Calculated properties

compound	case	method	remark	⟨ECoN⟩ of Ge	mean Ge bond distance [angstrom]	average Bader effective charge of Ge [e]	mean change in the vectors of bonds distant from the dopant sites [angstrom]
unsupported 6-cation-layer ZrO2 (101) slab cleaved from the tetragonal P42/nmc phase	indexed on a 3.6 × 3.6 × 5.2 Å cell, with 2 H2O taken up on each face, doped with 1 Ge for Zr per 45 Å² cell, dopants in the outermost cation layer	r²SCAN+rVV10	not checked against measurements	5.5	1.897	2.50	0.01